First-principles data

crystal; system; method; remark; result
the reaction RuH2* + H* → RuH* + H2* on Ru(0001); -; r2SCAN+rVV10//rev-vdW-DF2; the same calculation in rev-vdW-DF2 missed its lab check; transition-state energy relative to the separately adsorbed reactants 1.11 eV
low-density amorphous structure of InGaZnO4 at 5.24 grams per cubic centimetre; "O atom (neighbours Ga at 1.87 Å (which has 4 O), In at 2.04 Å (5 O), In at 2.11 Å (4 O); 2.51 Å from the defect) at an O vacancy holding one H (charge -1; as H on metal; the missing O was bonded to 1 Ga and 2 Zn; nearest metals Zn at 1.3 Å, Zn at 1.6 Å, Ga at 1.7 Å, In at 3.1 Å and Zn at 3.5 Å)"; r2SCAN ΔSCF; "not checked against measurements; a learned potential made the glass; metals trap two of the electrons, and in HSE06 such forms are almost never as stable as charge +1; without the cell's charged background, about 0.2 eV higher per unit of positive charge"; O 1s binding energy relative to the average for oxygen in the defect-free film -0.53 eV
Ag substituting for Al at the Σ5 (210)[001] symmetric tilt grain boundary in L12 Al3Sc; substituting for Al 2.2 Å from the boundary plane, one solute atom per 1.12 nm²; r2SCAN; not checked against measurements; impurity segregation energy with respect to a substitutional lattice site in bulk Al3Sc (negative if bound) -0.23 eV
Ta replacing Si at the Σ11 (113)[1-10] STGB in fluorite-structure CoSi2; 0.94 nm² per solute atom; r2SCAN; "not checked against measurements; the host has moments that may be an artifact; the fracture surfaces are metastable"; "Rice-Wang change in cleavage work per impurity atom (negative when embrittling), impurity left in place on cleavage 0.28 eV; change in work of separation per unit area (solute left in its as-cleaved position) 0.05 J m-2; E_seg^FS (substitutional in bulk CoSi2 → as-cleaved surface site, negative = bound) -0.30 eV"